When interstitial O in a-InGaZnO$_{4}$ at a reduced density of 5.53 g/cm³ (at a site where it rests at charge 0 as a peroxide ion, with O bonded to In at 2.29 Å, In at 2.29 Å, and O bonded to In at 2.12 Å, In at 2.22 Å, In at 2.31 Å) is calculated with DFT (r2SCAN) (remark: a learned potential made the glass; not checked against measurements, and a related check on crystals missed; a single hole may be bound too weakly; one site in one model), the transition level below conduction band (0/-1) is 0.94 eV, the transition level below conduction band (-1/-2) is 1.06 eV, the transition level above valence band (0/-1) is 0.31 eV and the transition level above valence band (-1/-2) is 0.18 eV.